Computed values

According to DFT (PBE), a 2D form of RbI has an ionization energy of 5.62 eV.
At the DFT (PBE) level, a sheet of ZrPb3S8 shows an ionization energy of 6.61 eV.
According to HSE06@PBE, a sheet of MoSSe (remark: doubtful) has an ionization energy of 6.15 eV.
At the DFT (PBE) level, a 2D form of CdSnBr6 (keeping the ZnSnBr6 lattice) shows an ionization energy of 7.08 eV.
According to HSE06@PBE, a 2D form of BiSbTe3 has an ionization energy of 5.24 eV.
According to rev-vdW-DF2, a sheet of GeSb2Se4 (remark: doubtful) has an ionization energy of 5.81 eV.
At the r2SCAN meta-GGA level, a 2D form of NaGaI4 (keeping the NaAlI4 lattice) shows an ionization energy of 6.18 eV.
According to AM05, a 2D form of AlSbTe3 (remark: doubtful) has an ionization energy of 4.39 eV.
According to r2SCAN meta-GGA, a 2D form of PtSe2 has an ionization energy of 6.03 eV.
At the DFT (PBEsol) level, a 2D form of H2MnO2 shows an ionization energy of 1.72 eV.
At the DFT (PBEsol) level, a sheet of In2SbCl (remark: doubtful) shows an ionization energy of 4.87 eV.
According to HSE06@PBE, a sheet of WMoTe4 has an ionization energy of 4.88 eV.